Calculated properties

compound  space group  case  functional  remark  result
Nb₄Ir₅  I4/mmm  -  r²SCAN  -  average volume per atom 15.8 Å³/atom
Zr₂Sn  I4/mcm  (101) surface, 8.7 Å thin film  HISS  doubtful: it includes the strain energy of another functional's geometry  γ_surf 1.70 J/m2